Computed values

Calculations on Mn2N [P63/mmc] (+3.6% biaxial strain in the (0001) plane) with OFR2 yield an average DOS within approximately ±0.2 eV of the Fermi level of 0.792 states/eV per atom, an energy difference ΔE with respect to the unstrained lattice of 39.04 meV atom⁻¹ and a mean in-plane stress σ∥ (positive = tensile) of 20.30 GPa.

With HSE06, we obtain for intermetallic TiMoZn4 [F-43m] an average DOS within approximately ±0.2 eV of the Fermi level of 0.375 states/eV per atom.

Calculations on Ti4WRu3 [P4/mmm] with LDA yield an average DOS within approximately ±0.2 eV of the Fermi level of 0.560 states/eV per atom.

Calculations on Ba2AgAuP2 [P-6m2] (on the lattice of Ba2AgAuAs2) with HSE06 yield an average DOS within approximately ±0.2 eV of the Fermi level of 0.017 states/eV per atom.

Calculations on Al2B [P-3m1] with HSE06 yield an average DOS within approximately ±0.2 eV of the Fermi level of 0.242 states/eV per atom.

Calculations on CaGa3Al4 [P4/mmm] (on the lattice of SrGa3Al4) with HSE12 yield an average DOS within approximately ±0.2 eV of the Fermi level of 0.210 states/eV per atom.

Calculations on intermetallic Ti4NbCo3 [P4/mmm] with r2SCAN (remark: doubtful: the cells may be in different spin or electronic states, so their differences needn't come from the stated change) yield an average DOS within approximately ±0.2 eV of the Fermi level of 0.726 states/eV per atom.

Calculations on BaLaTe2 [R-3m] (+2% biaxial strain in the (0001) plane, other dimensions held) with HSE06 yield an average DOS within approximately ±0.2 eV of the Fermi level of 0.447 states/eV per atom, a Fermi-surface average of vF of 5.808 10⁵ m/s, an energy difference ΔE with respect to the unstrained lattice of 8.538 meV atom⁻¹ and a mean in-plane stress σ∥ (positive = tensile) of 1.710 GPa.